Calculated properties

Q: What does r2SCAN give for diffusion of the pair of substitutional Cu and a vacancy on N sites along the Σ13 (510)[001] symmetric tilt grain boundary in rock-salt TiN (remark: not checked against measurements)?
A: The segregation energy from the same defect in bulk TiN (negative if bound) is -4.23 eV.